compound & case & functional & CBM depth below vacuum [eV] \\
\hline
I₄PbSn & freestanding sheet & HSE06@PBE & 3.74 \\
SnSSe & sheet, +3% biaxial strain in its plane & HSE06@PBE & 5.18 \\
tungsten disulphide (WS₂) & freestanding sheet, uniaxially strained in-plane by +2%, normal to a shortest lattice vector & r2SCAN meta-GGA & 4.16 \\
HfSSe & freestanding sheet & DFT (PBEsol) & 5.22 \\